First-principles data

formula  symmetry  system  functional  workfunction [eV]
La3Au4Zn4  Immm  (001) surface, ending in Au over 2 Zn  r2SCAN  3.8